{"formula": "Ge₂Ni₂Np", "sg": "I4/mmm", "xc": "HSE06", "remark": "not the ground state", "magnetic moment [μ_B/atom]": 0.69}
{"formula": "ordered Sn₀.₁Ge₀.₉", "sg": "I4̄m2", "xc": "PBEsol", "mean density of states in a window of roughly ±0.4 eV centred on EF [states/eV per atom]": 0.059}
{"formula": "ordered GeS₀.₂₅Se₀.₇₅", "sg": "P2₁", "case": "antimony substitutional on germanium (SbGe) (site 4 of 4), substitution level 1/16", "xc": "r²SCAN+rVV10", "cell parameter a [Å]": 7.450, "unit cell dimension b [Å]": 4.549, "c [Å]": 11.54, "⟨d⟩ from the doped site to its 3 NNs [Å]": 2.682, "change in cell volume per atom [%]": 0.448}
{"formula": "Mg3Nb6O11", "sg": "P-3m1", "case": "W substituting for Nb, 1 in 12", "xc": "HSE06", "computed largest gap near EF [eV]": 0.501}
{"formula": "AlGa₂P₃(010) surface", "sg": "Cc", "case": "5.8 Å slab", "xc": "GW (G0W0@PBEsol)", "computed minimum vertical band gap [eV]": 1.782}
{"formula": "Pd9Au2Ag", "sg": "P4/mmm", "xc": "r²SCAN-L", "mean density of states in a window of roughly ±0.4 eV centred on EF [states/eV per atom]": 1.208}
{"formula": "Pd₇PtW", "sg": "Imm2", "xc": "PBEsol", "ΔHf [eV per atom]": -0.16}
{"formula": "AgAuIn₂Ni(112̄0) surface", "sg": "P3m1", "case": "8.8 Å slab", "xc": "HSE06", "work function Φ [eV]": 4.35}
{"formula": "GeSi₉Sn₂", "sg": "Pmm2", "case": "aluminum substitutional on silicon (AlSi) (site 4 of 9), substitution level 1/36", "xc": "PET-OMAD-S (machine-learned potential)", "substitution energy E_sub [eV]": 0.42}
{"formula": "β-B₂Mo", "sg": "R3̄m", "case": "tungsten substitutional on molybdenum (WMo), substitution level 1/8", "xc": "BEEF-vdW", "remark": "doubtful: it includes the strain energy of another functional's geometry", "substitution energy E_sub [eV]": 0.27}
{"formula": "OsRuP4", "sg": "P2/m", "case": "(110) surface, 10.1 Å film", "xc": "vdW-DF-cx", "work function Φ [eV]": 4.98}
{"formula": "lacunar spinel GeSe₈V₄", "xc": "BLYP", "remark": "doubtful: it includes the strain energy of another functional's geometry", "ΔHf [eV per atom]": -0.55}
{"formula": "TiNbNi", "sg": "Ima2", "case": "(010) surface, 9.1 Å film", "xc": "HSE06", "computed bandgap energy [eV]": 0.00}
{"formula": "Ge₃NiY₂", "sg": "P6/mmm", "case": "platinum substitutional on nickel (PtNi), substitution level 1/4", "xc": "LDA", "mean density of states in a window of roughly ±0.4 eV centred on EF [states/eV per atom]": 0.382}
{"formula": "GaGe₂Ir(110) surface", "sg": "Cmcm", "case": "10.7 Å slab", "xc": "r2SCAN", "mean nearest-neighbor separation [Å]": 2.481, "extent of the slab's atomic coordinates along the surface normal [Å]": 9.397, "minimum nearest-neighbour distance [Å]": 2.413}
{"formula": "IrBiSe", "sg": "P21/c", "case": "(100) surface, 12.7 Å film", "xc": "r2SCAN", "EA [eV]": 4.35}
{"formula": "MoBiF6", "sg": "R-3", "xc": "DD-RSH-CAM", "computed largest gap near EF [eV]": 5.883, "computed HOMO-LUMO gap [eV]": 5.883, "maximum site-projected spin moment [μB]": 2.683}
{"formula": "Ge₁₁Si", "sg": "P1", "case": "neutral silicon-on-germanium antisite (SiGe) (site 2 of 6), 36-atom supercell, Ge-rich conditions", "xc": "PBEsol", "E_f [eV]": -0.03}
{"formula": "AgAsCu₂S₂Se₂", "sg": "Fmm2", "xc": "r2SCAN", "formation energy referenced to the I4̄2m phases of AgCu₂AsS₄ and AgCu₂AsSe₄ [meV per atom]": 6.196}
{"formula": "ordered Sr₀.₅Ca₀.₅TiO₃(100) surface", "sg": "I4̄2m", "case": "5.4 Å slab", "xc": "PBEsol", "computed minimum vertical band gap [eV]": 3.278}
{"formula": "S₄VZr(010) surface", "sg": "Pc", "case": "12.0 Å slab", "xc": "PBEsol", "γ_surf [J/m^2]": 0.93}
{"formula": "Ga2AlAsSe3", "sg": "Cm", "case": "(010) surface, 3.9 Å film", "xc": "HSE12", "EA [eV]": 3.03}
{"formula": "Ag₂Ti(101̄1) surface", "sg": "P6/mmm", "case": "8.9 Å slab", "xc": "EAM (force field)", "remark": "doubtful: the reference from which the result counts may be unsound", "γ_surf [J/m^2]": 1.03}
{"formula": "CuLa₂Si₂Zn", "sg": "P6̄m2", "case": "neutral silicon-on-copper antisite (SiCu), 24-atom supercell, referenced to the pure elements", "xc": "MACE-MPA-0 (machine-learned potential)", "E_f [eV]": -0.63}
{"formula": "Pt₂Si₃", "sg": "P6₃/mmc", "case": "rhodium substitutional on platinum (RhPt), x_Rh = 25%", "xc": "r²SCAN+D3(BJ)-ATM+SOC", "mean density of states in a window of roughly ±0.4 eV centred on EF [states/eV per atom]": 0.253}
{"formula": "AlNb₂Zr", "sg": "P4/mmm", "case": "neutral niobium self-interstitial (Nbᵢ), 32-atom supercell, referenced to the pure elements", "xc": "HSE06", "remark": "doubtful: it includes the strain energy of another functional's geometry", "E_f [eV]": 1.71}
{"formula": "AuBiNi", "sg": "F4̄3m", "case": "aluminum substitutional on nickel (AlNi), substitution level 1/8", "xc": "BLYP", "remark": "doubtful", "mean density of states in a window of roughly ±0.4 eV centred on EF [states/eV per atom]": 0.521}
{"formula": "BaMgAg", "sg": "I4/mmm", "case": "neutral Mg interstitial, 30-atom cell, from the pure elements", "xc": "r2SCAN", "E_f [eV]": 1.10}
{"formula": "Sb₆Ti₆Zr(101̄1) surface", "sg": "P6/mmm", "case": "4.3 Å slab", "xc": "PET-MAD-S 1.6 (machine-learned potential)", "γ_surf [J/m^2]": 1.05}
{"formula": "Sc2TiGa9", "sg": "P4/mmm", "case": "Si substituting for Ga (site 4 of 4), 1 in 18", "xc": "HSE06", "mean density of states in a window of roughly ±0.4 eV centred on EF [states/eV per atom]": 0.353}
{"formula": "AlCoHf", "sg": "P31m", "case": "neutral cobalt vacancy (VCo) (6-fold site), 27-atom supercell, referenced to the pure elements", "xc": "r2SCAN", "E_f [eV]": 0.67}
{"formula": "MnCoO4", "sg": "C2/m", "case": "sheet, 2 layers", "xc": "HSE06+D3(BJ)", "magnetic moment [μ_B/atom]": 0.67}